thermal atomic layer deposition of Mo3Si from Mo(C6H6)2 followed by SiH2I2 on the Si-terminated Mo3Si(110) surface, doses: 10 Pa for 2 s then 100 Pa for 10 s, with 5 s purges; a mean-field microkinetic model on optB88-vdW//rev-vdW-DF2 (worse than guessing on published processes) (remark: this model missed its lab check; the model has no sink for the precursor's carbon, so any that stays limits growth; self-limited growth, off the film's composition, with solid SiC favoured); net Mo growth per cycle (400 °C) 0.19 atoms/nm²; net Si growth per cycle (400 °C) 0.38 atoms/nm²
thermal (plasma-free) ALD of Mo on Mo(110), MoF6 + CH3OH chemistry, doses: 10 Pa for 2 s then 100 Pa for 10 s, with 5 s purges; a mean-field microkinetic model on rev-vdW-DF2 (worse than guessing on published processes) (remark: this model missed its lab check; saturation is unsure, as dense layers rebuild the surface; no growth of Mo; that may be false, as this functional puts deposition too far uphill); net Mo growth per cycle (100 °C) 0.00 atoms/nm²; net Mo growth per cycle (200 °C) 0.00 atoms/nm²
thermal ALD cycle MoOCl4 → purge → SiH2I2 → purge for MoSi2 on Si-terminated MoSi2(112) of the tetragonal phase, doses: 10 Pa for 2 s then 100 Pa for 10 s, with 5 s purges; a mean-field microkinetic model on RPBE//rev-vdW-DF2 (worse than guessing on published processes) (remark: this model missed its lab check; some by-products' volatility is assumed; saturation is unsure, as dense layers rebuild the surface; no growth of MoSi2, with solid SiO2 favoured; that may be false, as this functional puts deposition too far uphill); net Mo growth per cycle (100 °C) -0.0096 atoms/nm²; net Si growth per cycle (100 °C) -0.019 atoms/nm²